Calculations on zinc blende Al0.67Sc0.33N with Zn on 2.08% of the cation sites and O on 2.08% of the anion sites (stress-free, one quasi-random Al31Sc16ZnN47O cell) with r2SCAN+rVV10 (remark: not checked against measurements) yield an energy referenced to the wurtzite polymorph of 104.0 meV per formula unit.